First-principles data

Q: What does r²SCAN + spin-orbit coupling + Boltzmann transport with a constant relaxation time give for La3Sb5Zr (space group P6_3/mcm) (after r2SCAN structural relaxation) (remark: the same calculation in r2SCAN missed its lab check on Hall coefficients for a constant mean free path; without dispersion, so weakly bound layers or chains may lie too far apart; may not be converged; so anisotropic that a polycrystal's value can lie far from the mean)?
A: The ordinary Hall effect (OHE) coefficient in a weak a-axis magnetic field at 295 K (negative for electrons) is 7.85 ×10⁻¹⁰ m³/C, the ordinary weak-field Hall coefficient at 295 K with the field along the c axis (negative for electron-like carriers) is 12.8 ×10⁻¹⁰ m³/C and the directional mean of the ordinary Hall coefficient for ωcτ ≪ 1 at 295 K (RH < 0 for electrons) is 9.49 ×10⁻¹⁰ m³/C.

Q: What does r²SCAN + Boltzmann transport with a constant mean free path give for Au6Ga3Sr2 (space group R-3c) (after r2SCAN structural relaxation) (remark: this method missed its lab check)?
A: The ordinary Hall effect (OHE) coefficient in a weak a-axis magnetic field at 295 K (negative for electrons) is -8.77 ×10⁻¹⁰ m³/C, the ordinary weak-field Hall coefficient at 295 K with the field along the c axis (negative for electron-like carriers) is -3.74 ×10⁻¹⁰ m³/C and the directional mean of the ordinary Hall coefficient for ωcτ ≪ 1 at 295 K (RH < 0 for electrons) is -7.09 ×10⁻¹⁰ m³/C.

Q: What does r²SCAN + spin-orbit coupling + Boltzmann transport with a constant relaxation time give for Cu4KSe3 (space group P4/mmm) (after r2SCAN structural relaxation) (remark: the same calculation in r2SCAN missed its lab check on Hall coefficients for a constant mean free path; so anisotropic that a polycrystal's value can lie far from the mean)?
A: The ordinary Hall effect (OHE) coefficient in a weak a-axis magnetic field at 295 K (negative for electrons) is 10.2 ×10⁻¹⁰ m³/C, the ordinary weak-field Hall coefficient at 295 K with the field along the c axis (negative for electron-like carriers) is 2.69 ×10⁻¹⁰ m³/C and the directional mean of the ordinary Hall coefficient for ωcτ ≪ 1 at 295 K (RH < 0 for electrons) is 7.72 ×10⁻¹⁰ m³/C.

Q: What does LAK + Boltzmann transport with a constant mean free path give for BaPtSi (space group P2_13) (after r2SCAN structural relaxation) (remark: the same calculation in r2SCAN missed its lab check)?
A: The low-field ordinary Hall constant at 295 K (positive if hole-like) is 13.5 ×10⁻¹⁰ m³/C.

Q: What does LAK + Boltzmann transport with a constant relaxation time give for inverse perovskite Ba3OPb (space group Pm-3m) (after r2SCAN structural relaxation) (remark: the same calculation in r2SCAN missed its lab check on Hall coefficients for a constant mean free path; without dispersion, so weakly bound layers or chains may lie too far apart; its Fermi surface is small, so slight doping could change this greatly; it has a gap, or nearly one, in some functional, so may be no metal; the mean Hall coefficient's sign depends on the scattering that is assumed; may not be converged)?
A: The low-field ordinary Hall constant at 295 K (positive if hole-like) is -84.1 ×10⁻¹⁰ m³/C.

Q: What does r²SCAN + spin-orbit coupling + Boltzmann transport with a constant mean free path give for tetragonal BaNi2P4 (after r2SCAN structural relaxation) (remark: the same calculation in r2SCAN missed its lab check)?
A: The ordinary Hall effect (OHE) coefficient in a weak a-axis magnetic field at 295 K (negative for electrons) is 5.00 ×10⁻¹⁰ m³/C, the ordinary weak-field Hall coefficient at 295 K with the field along the c axis (negative for electron-like carriers) is 4.78 ×10⁻¹⁰ m³/C and the directional mean of the ordinary Hall coefficient for ωcτ ≪ 1 at 295 K (RH < 0 for electrons) is 4.93 ×10⁻¹⁰ m³/C.

Task: estimate the r²SCAN + Boltzmann transport with a constant relaxation time result for LaPd2Si2 (space group I4/mmm) (after r2SCAN structural relaxation) (remark: this method missed its lab check on Hall coefficients for a constant mean free path).
Answer: ordinary Hall effect (OHE) coefficient in a weak a-axis magnetic field at 295 K (negative for electrons) 1.46 ×10⁻¹⁰ m³/C, ordinary weak-field Hall coefficient at 295 K with the field along the c axis (negative for electron-like carriers) -2.28 ×10⁻¹⁰ m³/C and directional mean of the ordinary Hall coefficient for ωcτ ≪ 1 at 295 K (RH < 0 for electrons) 0.213 ×10⁻¹⁰ m³/C

Q: What does PBEsol + Boltzmann transport with electron-phonon scattering give for Heusler LuNi2Sn (remark: the same calculation in r2SCAN missed its lab check on Hall coefficients for a constant mean free path)?
A: The low-field ordinary Hall constant at 295 K (positive if hole-like) is 3.60 ×10⁻¹⁰ m³/C and the Hall mobility limited by electron-phonon scattering at T = 295 K is 8.9 cm2/V·s.

Task: estimate the r²SCAN + spin-orbit coupling + Boltzmann transport with a constant mean free path result for GeLuNi (space group Pnma) (r2SCAN-optimized geometry with lattice parameters b < a < c) (remark: the same calculation in r2SCAN missed its lab check; so anisotropic that a polycrystal's value can lie far from the mean).
Answer: ordinary Hall effect (OHE) coefficient in a weak a-axis magnetic field at 295 K (negative for electrons) 3.83 ×10⁻¹⁰ m³/C, low-field Hall coefficient R0 for H ∥ b at T = 295 K 1.67 ×10⁻¹⁰ m³/C, ordinary weak-field Hall coefficient at 295 K with the field along the c axis (negative for electron-like carriers) 2.38 ×10⁻¹⁰ m³/C and directional mean of the ordinary Hall coefficient for ωcτ ≪ 1 at 295 K (RH < 0 for electrons) 2.63 ×10⁻¹⁰ m³/C

Q: What does LAK + Boltzmann transport with a constant relaxation time give for lanthanum platinum borocarbide (space group I4/mmm) (after r2SCAN structural relaxation) (remark: the same calculation in r2SCAN missed its lab check on Hall coefficients for a constant mean free path)?
A: The ordinary Hall effect (OHE) coefficient in a weak a-axis magnetic field at 295 K (negative for electrons) is -0.795 ×10⁻¹⁰ m³/C, the ordinary weak-field Hall coefficient at 295 K with the field along the c axis (negative for electron-like carriers) is -2.22 ×10⁻¹⁰ m³/C and the directional mean of the ordinary Hall coefficient for ωcτ ≪ 1 at 295 K (RH < 0 for electrons) is -1.27 ×10⁻¹⁰ m³/C.

Q: What does LAK + Boltzmann transport with a constant relaxation time give for IrSc2 (space group Fd-3m) (after r2SCAN structural relaxation) (remark: the same calculation in r2SCAN missed its lab check on Hall coefficients for a constant mean free path)?
A: The low-field ordinary Hall constant at 295 K (positive if hole-like) is -5.29 ×10⁻¹⁰ m³/C.

Task: estimate the LAK + Boltzmann transport with a constant mean free path result for Ir3La (space group R-3m) (after r2SCAN structural relaxation) (remark: the same calculation in r2SCAN missed its lab check).
Answer: ordinary Hall effect (OHE) coefficient in a weak a-axis magnetic field at 295 K (negative for electrons) 1.91 ×10⁻¹⁰ m³/C, ordinary weak-field Hall coefficient at 295 K with the field along the c axis (negative for electron-like carriers) 1.77 ×10⁻¹⁰ m³/C and directional mean of the ordinary Hall coefficient for ωcτ ≪ 1 at 295 K (RH < 0 for electrons) 1.86 ×10⁻¹⁰ m³/C

Q: What does LAK + Boltzmann transport with a constant relaxation time give for CsCl-type ruthenium monosilicide (after r2SCAN structural relaxation) (remark: the same calculation in r2SCAN missed its lab check on Hall coefficients for a constant mean free path; the mean Hall coefficient's sign depends on the scattering that is assumed)?
A: The low-field ordinary Hall constant at 295 K (positive if hole-like) is -0.627 ×10⁻¹⁰ m³/C.

Task: estimate the HSE06 + Boltzmann transport with a constant mean free path result for InNi2Zr2 (space group P4/mbm) (after r2SCAN structural relaxation) (remark: the same calculation in r2SCAN missed its lab check; so anisotropic that a polycrystal's value can lie far from the mean).
Answer: ordinary Hall effect (OHE) coefficient in a weak a-axis magnetic field at 295 K (negative for electrons) 1.44 ×10⁻¹⁰ m³/C, ordinary weak-field Hall coefficient at 295 K with the field along the c axis (negative for electron-like carriers) 10.9 ×10⁻¹⁰ m³/C and directional mean of the ordinary Hall coefficient for ωcτ ≪ 1 at 295 K (RH < 0 for electrons) 4.61 ×10⁻¹⁰ m³/C

Q: What does r²SCAN + spin-orbit coupling + Boltzmann transport with a constant mean free path give for ZrSi2-type Ge2Lu (r2SCAN-relaxed structure, c < a < b) (remark: the same calculation in r2SCAN missed its lab check; so anisotropic that a polycrystal's value can lie far from the mean)?
A: The ordinary Hall effect (OHE) coefficient in a weak a-axis magnetic field at 295 K (negative for electrons) is 2.40 ×10⁻¹⁰ m³/C, the low-field Hall coefficient R0 for H ∥ b at T = 295 K is 1.13 ×10⁻¹⁰ m³/C, the ordinary weak-field Hall coefficient at 295 K with the field along the c axis (negative for electron-like carriers) is 5.33 ×10⁻¹⁰ m³/C and the directional mean of the ordinary Hall coefficient for ωcτ ≪ 1 at 295 K (RH < 0 for electrons) is 2.95 ×10⁻¹⁰ m³/C.

Q: What does HSE06 + Boltzmann transport with a constant relaxation time give for B2LuOs3 (space group P6/mmm) (after r2SCAN structural relaxation) (remark: the same calculation in r2SCAN missed its lab check on Hall coefficients for a constant mean free path; the mean Hall coefficient's sign depends on the scattering that is assumed)?
A: The ordinary Hall effect (OHE) coefficient in a weak a-axis magnetic field at 295 K (negative for electrons) is 1.40 ×10⁻¹⁰ m³/C, the ordinary weak-field Hall coefficient at 295 K with the field along the c axis (negative for electron-like carriers) is 2.22 ×10⁻¹⁰ m³/C and the directional mean of the ordinary Hall coefficient for ωcτ ≪ 1 at 295 K (RH < 0 for electrons) is 1.67 ×10⁻¹⁰ m³/C.